Simulation summary

W2Mo2S3Se5 in Pm, #6, (001) plane strained biaxially by +2.4% / HSE06@PBE / theoretical Eg (direct) 1.648 eV
CrTiSiN in R3m, #160, +2% (0001) biaxial strain, out-of-plane dimension fixed / DFT (PBEsol) / average nearest-neighbor distance 2.147 Å / shortest Cr–X distance (X in the first shell) 1.953 Å / maximum first-shell Cr–neighbour separation r_max 1.953 Å
Fe2CoNi in Pmmm, #47, [010] axis strained uniaxially by +0.5% / DFT-LDA / density of states within about 0.2 eV of the Fermi energy 1.648 states/eV per atom / Fermi velocity averaged over the Fermi surface 1.981 10⁵ m/s / spin polarisation in the vicinity of the Fermi level 35.35 % / maximum spin magnetic moment on a single atom 1.711 Bohr magnetons
SrGeTeO6 in P312, #149 / r2SCAN meta-GGA / ΔHf -2.03 eV/atom